{"formula": "monoclinic O24Ti7Zr5", "sg": "Pc", "xc": "r²SCANh", "heat of formation [eV atom⁻¹]": -3.52}
{"formula": "BaIr2Ga2", "sg": "Fddd", "xc": "r2SCAN meta-GGA", "bulk modulus K [GPa]": 94}
{"formula": "CdZn3Te4", "sg": "P-43m", "xc": "at 0 K, r²SCAN", "largest clamped electro-optic coefficient [pm/V]": 5.05, "max. n³r^S/ε (ε parallel to the field) [pm/V]": 10.30, "n³r^S in the optimum orientation [pm/V]": 110.2}
{"formula": "hexagonal Ge4Rh6Zr", "sg": "P-6m2", "xc": "r2SCAN meta-GGA", "heat of formation [eV atom⁻¹]": -0.67}
{"formula": "ZrGeSi", "sg": "Cmcm", "xc": "r2SCAN meta-GGA", "volumetric mass density [g/cm³]": 6.07, "formation energy with respect to competing phases [meV/atom]": 6, "atomization energy per atom [eV atom⁻¹]": 5.39, "density of states at the Fermi level [per eV per atom]": 0.20}
{"formula": "La2RhAu", "sg": "P21/m", "xc": "r2SCAN meta-GGA", "bulk modulus K [GPa]": 70}
{"formula": "orthorhombic Co5Ru2Si", "sg": "Pbam", "xc": "r2SCAN meta-GGA", "max. atomic moment [μB]": 1.93, "μ0M [T]": 1.35, "abs(P(EF)) [%]": 14}
{"formula": "monoclinic Mo3O10Sr", "sg": "P21/c", "xc": "r²SCANh", "magnetization M [μ_B/atom]": 0.00}
{"formula": "orthorhombic Ru2Ta", "sg": "Pnma", "case": "gap: HSE06", "xc": "Meep, on r²SCAN+rVV10", "best focus (BF) difference between two pitches on the photomask [nm]": 11.1, "contrast for dense lines and spaces on the mask [%]": 90.9}
{"formula": "trigonal divanadium carbide (V2C)", "sg": "P-3m1", "xc": "phonons alone in r²SCAN, at 300 K", "r2SCAN electron mean free path at room temperature, including any spin-orbit correction [nm]": 10.6, "ρph(300 K) from r2SCAN with any SOC correction [μΩ-cm]": 24.14}
{"formula": "monoclinic Hg2O4Te", "sg": "P21/c", "xc": "r²SCAN+rVV10", "heat of formation [eV atom⁻¹]": -0.79}
{"formula": "hexagonal IrMn3Nb2", "sg": "P63/mmc", "xc": "r²SCAN+DMFT at 600 K with a fixed double counting, paramagnetic, with an assumed rate for phonons", "remark": "with mostly assumed scattering", "DMFT-calculated specific electrical resistance at 600 K [μΩ-cm]": 75}